Co substituting for Al at the Σ5 (310)[001] symmetric tilt grain boundary in θ-CuAl2, one solute atom per 0.91 nm² by r²SCAN (remark: not checked against measurements) → minimum segregation energy over all sites, relative to a substitutional site in bulk CuAl2 (negative if bound) -0.83 eV